Simulation summary

According to r²SCAN+rVV10, Pb2K2O3 (I213) has a shear modulus of 17 GPa and a Young's modulus E of 43 GPa.
At the PBEsol level, Bi3Sc4Se (Cmmm) shows a shear modulus of 38 GPa and a Young's modulus E of 96 GPa.
At the r2SCAN level, RbLa2Mn2O7 (I4/mmm) shows a shear modulus of 79 GPa and a Young's modulus E of 202 GPa.
At the r²SCAN+U+rVV10 level, VMnO4 (Imma) shows a shear modulus of 73 GPa and a Young's modulus E of 187 GPa.
At the r2SCAN level, ZnCd2Se2S (Cmc21) shows a shear modulus of 20 GPa and a Young's modulus E of 53 GPa.
At the r2SCAN level, Al2GaTa (I4/mmm) shows a shear modulus of 111 GPa and a Young's modulus E of 265 GPa.
At the r2SCAN level, TcTlO3 (Pm-3m) shows a shear modulus of 98 GPa and a Young's modulus E of 253 GPa.
According to r2SCAN, Al3W2Ge (P1) has a shear modulus of 103 GPa and a Young's modulus E of 259 GPa.